formula	space group	case	theory	remark	result
excess fluorine atom in a-Ta4N	-	not ZPE-corrected, mean across cells	r2SCAN	not checked against measurements; for H in metallic glasses such barriers are mostly above the measured ones; a learned potential made the glass	activation energy of permeation (per atom, from F2 gas) -1.18 eV
rutile titania	-	osmium substituting for titanium, charge +1, spin 3/2, about D2h symmetry, nucleus: Os with 6 O at 1.94 to 1.96 Å, part of the defect and with the most spin	PBEsol on HSE06 geometries	-	net spin on the atom (in its Voronoi cell) 1.716 electrons
clean Cu2O(111)	-	reaction CuCl(PMe3)* + H* (on O) → Cu vacancy holding 1 H + CuCl(PMe3)(g) at a top Cu atom (originally bonded to 1 O), 1.24 nm² surface cell	HSE06-D3(BJ)//r²SCAN+rVV10	not checked against measurements; a state may be metastable; its electronic state is in doubt	desorption energy of the etch product 3.14 eV
BH3* → BH2* + H* on Mo(321) precovered with 3.0 (CH3)3CN/nm²	-	surface cell area 1.67 nm²	RPBE//rev-vdW-DF2	not checked against measurements; the layer rearranges into a lower form than its reference; the layer has a lower arrangement that the search missed; the search may have missed a lower arrangement of the layer	reaction energy (each species adsorbed separately) -0.73 eV
gas-phase abstraction Sc(Me-amd)3 + OH → Sc(CH3NC(CH2)NCH3)(Me-amd)2 + H2O	-	Me-amd: N,N'-dimethylacetamidinate	ωB97M-V//ωB97X-D3(BJ)	this method missed its lab check on activation energies	activation enthalpy at 298 K (from separated reactants, doublet path) -18.2 kJ/mol
the reaction Cu(dmap)2(g) + 2 Al(CH3)3(g) → Cu(s) + 2 Al(dmap)(CH3)2(g) + 2 CH3(g)	-	dmap: 1-dimethylamino-2-propoxide	ωB97M-V with measured sublimation enthalpies	this method missed its lab check	reaction enthalpy at 298 K -1.34 eV
diamond cubic Si	Fd-3m	Bi on Si's site next to Bi on Si's site, net spin 1 μB at charge +1 and 0 μB at charge 0	DD-r²SCAN	one charge is never the lowest (negative U); it has rearranged away from the named sites; the pair isn't bound at some charges; one vibration describes it poorly; from an extrapolated curve; such barriers missed their lab check, and real ones can be far lower	classical capture barrier from the configuration-coordinate curves (electron capture at charge +1) 0.01 eV; Marcus capture barrier (electron capture at charge +1) 0.00 eV; classical capture barrier from the configuration-coordinate curves (hole capture at charge 0) 1.01 eV; Marcus capture barrier (hole capture at charge 0) 0.20 eV
reaction Si2Cl6* → 2 SiCl3* on Si-terminated CoSi2(111) precovered with 5.4 CH2CHCH2 per nm²	-	surface cell area 1.12 nm²	harmonic transition-state theory on optB88-vdW//rev-vdW-DF2	the same calculation in rev-vdW-DF2 missed its lab check on clean surfaces' barriers; the surface itself rearranges; no saddle, and the path may rise further; may be too fast, as any rise to the separated fragments isn't counted	log10 of the forward rate constant in s⁻¹ (200 °C) -9.6; log10 of the forward rate constant in s⁻¹ (300 °C) -5.4; log10 of the forward rate constant in s⁻¹ (400 °C) -2.4; log10 of the reaction probability per collision from the gas (300 °C, if the layer doesn't block it) -15.4
orthorhombic GeAsSe	Pnna	interstitial gold	HSE06	a lower state may be missing; a further charge may be stable; this method missed its lab check	highest stable charge 1 e
CoCp(CO)2 adsorbed on Si0.5Ge0.5(100), with OH on each dimer's Si and H on its Ge, on alternate sides of the row	-	molecular adsorbate, areal density 0.82 nm⁻²	r²SCAN+rVV10	one random arrangement of the alloy	deformation energy of the surface 0.08 eV; deformation energy of the adsorbate 0.00 eV; interaction energy of the deformed adsorbate and surface -0.77 eV; nonlocal dispersion term of the adsorption energy -0.34 eV
low-density amorphous InGaZnO4 (5.53 g/cm³)	-	O atom (neighbours Zn at 1.96 Å (which has 4 O), Zn at 1.98 Å (4 O), In at 2.06 Å (5 O)), no defects, quench #5, broadening = 1 eV, energy calibrated to expt. ZnO peak	LAK with a full core hole on r²SCAN geometries	such values missed their lab check; a learned potential made the glass	onset of the O K-edge absorption (where the cross-section reaches 0.25 Mb) 530.56 eV; centroid of the O K-edge absorption (over 528 to 548 eV) 538.26 eV; peak energy of the O K-edge absorption (1st of 2 peaks) 534.4 eV; peak energy of the O K-edge absorption (2nd of 2 peaks) 540.8 eV
amorphous Ga-Zn oxide (Ga:Zn = 1:1)	-	O atom (bonded to 2 Ga and 1 Zn; 3.39 Å from the defect) at an O vacancy (charge +2; the missing O was bonded to 2 Ga and 1 Zn; nearest metals Ga at 1.6 Å, Ga at 2.0 Å, Zn at 2.0 Å, Zn at 3.0 Å and Zn at 3.4 Å)	r2SCAN	such values missed their lab check; a learned potential made the glass; includes a lasting rearrangement of the glass; the sign means little, as η is near 1	quadrupole coupling C_Q of ¹⁷O 4.33 MHz; field-gradient asymmetry η 0.94
gaseous OF2	-	name: oxygen difluoride	G0W0@ωB97X-D3(BJ)//ωB97X-D3(BJ)	not checked against measurements	binding energy of occupied level 6 (counted from the highest, with levels of like energy grouped) 21.2 eV; binding energy of occupied level 7 (counted from the highest, with levels of like energy grouped) 30.4 eV; binding energy of occupied level 8 (counted from the highest, with levels of like energy grouped) 39.0 eV
bare W(110)	-	N atom (bonded to H, C and N, and to W of the surface) of intact adsorbed benzotriazole, coverage 0.88 per nm²	PBEsol ΔSCF on r²SCAN+rVV10 geometries	its lab check passed, but had no case like this	core-level N 1s binding energy (from the Fermi level, calibrated to one measured line) 400.66 eV
tetragonal P4mm BaTiO3 (001) grown on a SrO-terminated SrRuO3(001) bottom electrode and capped with a Pd(001) top electrode, in short circuit	-	17-cation-plane film with TiO2 terminations, cubic-perovskite SrRuO3 and fcc Pd matched to the film in-plane lattice, sharp interfaces, single domain, P pointing toward the bottom interface after spontaneously switching from the opposite state	spin-polarized r²SCAN+rVV10 on geometries relaxed without spin	the same calculation in HSE06 missed its lab check; sensitive to spin; a band edge is near the Fermi level in r2SCAN+rVV10, so carriers may spill into the film	electron barrier (interface that the polarization points away from) 0.52 eV; electron barrier (interface that the polarization points toward) 0.12 eV; hole barrier (interface that the polarization points away from) 1.70 eV; hole barrier (interface that the polarization points toward) 2.10 eV
Mg diffusion along the Σ5 (210)[001] symmetric tilt grain boundary in fcc Al	-	-	RPBE	the same calculation in r2SCAN missed its lab check	migration barrier of the pair of substitutional Mg and a vacancy on Al sites (along [001]) 0.80 eV; migration barrier of the pair of substitutional Mg and a vacancy on Al sites (along [1-20]) 0.95 eV; migration barrier of the Mg interstitial or interstitialcy (along [001]) 0.98 eV; migration barrier of the Mg interstitial or interstitialcy (along [1-20]) 1.17 eV
In-Ga-Zn oxide (amorphous, 1:1:4 metal atomic ratio)	-	Zn atom (neighbours O at 1.96, 1.97 and 2.04 Å; H at 1.59 Å; nearest metal Zn at 3.02 Å; 1.59 Å from the defect) at interstitial H (charge -1; as H on metal; nearest metals Zn at 1.6 Å, Ga at 2.2 Å, Ga at 2.6 Å, Ga at 3.0 Å and Zn at 3.1 Å)	HSE06 ΔSCF on r²SCAN geometries	not checked against measurements; a learned potential made the glass; usually not the lowest form at this charge; includes a lasting rearrangement of the glass; without the cell's charged background, about 0.2 eV higher per unit of positive charge	core-level Zn 2p binding-energy shift (relative to its element's mean in the defect-free film) -0.20 eV
baddeleyite (zirconium dioxide)	-	platinum substituting for zirconium, charge -1, spin 1/2, about C1 symmetry, nucleus: O with 1 Pt at 1.98 Å and 2 Zr at 2.02 to 2.15 Å, 1.98 Å from the atom with the most spin	HSE06	this charge is never the stable one	isotropic ¹⁷O hyperfine coupling a -7.96 MHz; axial ¹⁷O hyperfine coupling b (A∥ = a + 2b) -2.13 MHz; quadrupole coupling eQVzz/h of ¹⁷O -5.72 MHz; field-gradient asymmetry η 0.19; net spin on the atom (in its Voronoi cell) 0.011 electrons; net s spin on the atom (in its PAW sphere) 0.001 electrons
hydrogen interstitial in a-SnO2	-	-	HISS	a learned potential made the glass; leaves out levels buried in the valence band	standard deviation over sites of the filled Kohn-Sham level of H (charge -1) 0.37 eV
amorphous Ga-Zn oxide (Ga:Zn = 1:5)	-	O atom (bonded to 1 Ga and 2 Zn; 2.77 Å from the defect) at an O vacancy with one H 2.3 Å away (charge -1; as H on metal; the missing O was bonded to 1 Ga and 3 Zn; the metals nearest to the vacant site are Zn at 1.3 Å, Ga at 1.5 Å, Zn at 2.0 Å, Zn at 2.4 Å and Zn at 3.5 Å)	r2SCAN	such values missed their lab check; a learned potential made the glass; metals trap two of the electrons, and in HSE06 such forms are almost never as stable as charge +1	quadrupole coupling C_Q of ¹⁷O 4.52 MHz; field-gradient asymmetry η 0.72
SiH3N(CH3)2* dissociation to SiH2N(CH3)2* and H* on the Ni/Si-terminated NiSi(111) surface at a preadsorbed N(CH3)2 coverage of 3.5 nm⁻²	-	surface cell area 1.16 nm²	r²SCAN+rVV10//rev-vdW-DF2	the same calculation in rev-vdW-DF2 missed its lab check on clean surfaces' barriers; the barrier may be far too high, as the path may not begin at the reactant's lowest pose; getting through the layer probably has a higher barrier	energy of the transition state relative to the gas-phase reactant -0.19 eV
amorphous indium-gallium oxide (2:1 In:Ga)	-	O atom (neighbours Ga at 1.86 Å (which has 4 O), In at 2.16 Å (6 O), In at 2.16 Å (6 O)), lower-energy rearrangement of defect-free quenched sample 1, with a broadening of 1 eV, photon energies calibrated to the peak measured for ZnO	LAK with a full core hole on r²SCAN geometries	such values missed their lab check; a learned potential made the glass	peak energy of the O K-edge absorption (5th of 5 peaks) 546.5 eV
the reaction CH3CH2CH2CH2* → CH3CH2CH2CH* + H* on Ir(100)	-	-	rev-vdW-DF2	this method missed its lab check	activation barrier from the adsorbed reactant 0.18 eV
gaseous Mg(iPr)2	-	name: diisopropylmagnesium	PBE0-D3(BJ)//ωB97X-D3(BJ)	not checked against measurements	vertical ionization energy 7.24 eV; adiabatic ionization energy 6.82 eV; adiabatic electron affinity 0.36 eV; anion vertical detachment energy 0.78 eV